Calculated properties

IrO4Ru (#109) | HSEsol+SOC | N(E) within ~0.4 eV of E_F 0.308 states/eV per atom
gray tin (elemental tin) | DFT (r2SCAN) | N(E) within ~0.4 eV of E_F 0.054 states/eV per atom
P3Pd6Y2 (#157) | TM | N(E) within ~0.4 eV of E_F 0.441 states/eV per atom
AgInZn4 (#216), neutral vacancy on the In sublattice, 24-atom simulation cell | DFT-PBEsol (remark: doubtful) | N(E) within ~0.4 eV of E_F 0.302 states/eV per atom
Ti3Si2 (P4/mbm) | HISS | N(E) within ~0.4 eV of E_F 0.510 states/eV per atom
Pd2Ta (#71), substitutional Pb impurity at the Ta site, 1-in-9 replacement | HISS | N(E) within ~0.4 eV of E_F 0.411 states/eV per atom
Ta2Cr (I4/mmm), Ti substituting for Cr, 1 in 9 | DFT (r2SCAN) | N(E) within ~0.4 eV of E_F 1.077 states/eV per atom
Ni7Ta (#187), substitutional Pd impurity at the Ni site (site 1 of 3), 1-in-21 replacement | DFT (LDA) | N(E) within ~0.4 eV of E_F 1.395 states/eV per atom
Pt9Ag5Au (Cm) | DFT-PBEsol | N(E) within ~0.4 eV of E_F 0.848 states/eV per atom | formation energy referenced to the R-3m phases of Pt3Au2 and Pt3Ag2 -4.819 meV/atom
ScZr3Rh12 (P4/mmm), neutral Rh vacancy (site 1 of 5), 32-atom cell | DFT-PBEsol | N(E) within ~0.4 eV of E_F 0.922 states/eV per atom
MgSSc3 (#221), substitutional Se impurity at the S site, 12.5% Se doping | r2SCAN+rVV10 | N(E) within ~0.4 eV of E_F 0.776 states/eV per atom
HfVGa (Imma), W substituting for V, 1 in 12 | r2SCAN-L | N(E) within ~0.4 eV of E_F 0.905 states/eV per atom
Ir2LaScTi (#119), substitutional Lu impurity at the Sc site, 1-in-5 replacement | DFT-PBEsol | N(E) within ~0.4 eV of E_F 0.887 states/eV per atom
C15 Cr2Nb, substitutional Pd impurity at the Cr site, 1-in-16 replacement | HSEsol | N(E) within ~0.4 eV of E_F 0.716 states/eV per atom
Cu5Pd3 (#65) | DFT-PBEsol | N(E) within ~0.4 eV of E_F 0.575 states/eV per atom
Co4NbNi (#216), neutral vacancy on the Ni sublattice, 24-atom simulation cell | HISS | N(E) within ~0.4 eV of E_F 0.260 states/eV per atom | near-E_F spin polarization 1.51 % | M_tot per cell 25.98 μB | maximum local spin moment 2.028 μB
As4SSc5 (#87), substitutional Sb impurity at the As site, 1-in-16 replacement | optB88-vdW | N(E) within ~0.4 eV of E_F 0.265 states/eV per atom
Cu4GaPd7 (#164), substitutional Pt impurity at the Pd site (next to 6 Cu and 8 Pd), 1-in-21 replacement | HSE12 | N(E) within ~0.4 eV of E_F 0.251 states/eV per atom
MgRh4Zn2In (P4/mmm), neutral In-on-Zn antisite (site 2 of 2), 32-atom cell | rev-vdW-DF2 | N(E) within ~0.4 eV of E_F 0.520 states/eV per atom
AgAuIn (#156), substitutional Pb impurity at the In site (site 4 of 4), 1-in-16 replacement | TM | N(E) within ~0.4 eV of E_F 0.297 states/eV per atom
CoNbSi2Ta (#44) | DFT (LDA) | N(E) within ~0.4 eV of E_F 0.582 states/eV per atom
La4Rh (#141), neutral vacancy on the Rh sublattice, 30-atom simulation cell | DFT-PBEsol | N(E) within ~0.4 eV of E_F 1.360 states/eV per atom
OSc3Zr (#8), neutral vacancy on the O sublattice (next to 6 Sc), 30-atom simulation cell | hybrid DFT (HSE06) | N(E) within ~0.4 eV of E_F 0.795 states/eV per atom
AlB4Mn3 (#47) | DFT-PBEsol | N(E) within ~0.4 eV of E_F 0.515 states/eV per atom | near-E_F spin polarization 13.06 % | maximum local spin moment 1.578 μB